First-principles data

amorphous InGaZnO4 of low density (5.53 g/cm³), O atom (bonded to 2 In and 1 Ga; 3.69 Å from the defect) at interstitial H (charge -1; as a hydroxyl; nearest metals Zn at 2.4 Å, Zn at 2.6 Å, In at 2.8 Å, Zn at 3.2 Å and In at 3.3 Å) by HSE06 on r²SCAN geometries (remark: such values missed their lab check; a learned potential made the glass; metals trap two of the electrons, and in HSE06 such forms are almost never as stable as charge +1) → nuclear quadrupole coupling constant C_Q of ¹⁷O 5.85 MHz